Simulation summary

Formula & Space group & System & Method & Remark & Result \\
\hline
C1 S1 Ti2 & P6$_{3}$/mmc & conduction electrons & r2SCAN+SOC & The undoped crystal's own electrons and holes change the coefficient by 10 μV/K or more up to 10²¹ per cm³ at 300 K, up to 10²¹ at 600 K and up to 10²¹ at 900 K, and the second set's often at heavier doping and lower temperature too. Those values hang on the overlap, and on giving electrons and holes the same relaxation time. r2SCAN can close a real gap & S (600 K, doping 1e+18 cm⁻³) -29 μV K⁻¹; S (600 K, doping 1e+19 cm⁻³) -29 μV K⁻¹; S (600 K, doping 1e+20 cm⁻³) -30 μV K⁻¹; S (600 K, doping 1e+21 cm⁻³) -37 μV K⁻¹ \\
Cl2 F1 Tb1 & C2/c & at 600 K & DFT (r2SCAN) & - & cubic-to-harmonic force ratio in percent at classical thermal displacements 25; Γ$_{4ph}$ as a percentage of Γ$_{total}$ for heat-carrying phonons 15; percentage contribution of tunneling to thermal conductivity 23 \\
P2 Ti1 & Pnma & - & DFT (r2SCAN) & - & maximum phonon wavenumber 425 1/cm; average phonon frequency 280 1/cm; Debye temperature from the first moment of the phonon density of states 537 K; largest phonon band gap 0 1/cm; vibrational zero-point energy 52.1 meV/atom; specific heat c$_{v}$ at 298 K 0.583 J/(g K) \\
Be1 Mg1 O4 Zn2 & I-42m & - & DFT (r2SCAN) & - & average on-site IFC (Mg) 209 N/m; average on-site IFC (Zn) 193 N/m; average on-site IFC (Be) 215 N/m; average on-site IFC (O) 233 N/m \\
Cu2ZnGeTe4 & I-4 & - & HSE06+SOC & - & intrinsic electrical conductivity divided by the relaxation time at 300 K 0.0010 ×10¹⁸ per Ω m s; intrinsic electrical conductivity divided by the relaxation time at 600 K 0.11 ×10¹⁸ per Ω m s; intrinsic electrical conductivity divided by the relaxation time at 900 K 0.66 ×10¹⁸ per Ω m s \\
As1 Dy1 Se1 & Pnma & - & DFT (r2SCAN) & - & average on-site IFC (Dy) 124 N/m; average on-site IFC (As) 100 N/m; average on-site IFC (Se) 117 N/m \\
Co1 Fe4 O8 Zn1 & F-43m & at 300 K & r2SCAN+U & - & upper cut-off frequency enclosing 50% of the integrated spectral thermal conductivity κ(ω) 60 1/cm; upper cut-off frequency enclosing 90% of the integrated spectral thermal conductivity κ(ω) 135 1/cm \\
Ba1 S3 Si1 & C2/c & - & r2SCAN+rVV10 & - & root-mean-square displacement of barium atoms along a at 298 K 0.127 Å; r.m.s. amplitude of vibration of barium parallel to the b axis at 298 K 0.127 Å; √⟨u_c²⟩ of Ba at 298 K 0.113 Å; root-mean-square displacement of silicon atoms along a at 298 K 0.110 Å; r.m.s. amplitude of vibration of silicon parallel to the b axis at 298 K 0.111 Å; √⟨u_c²⟩ of Si at 298 K 0.101 Å \\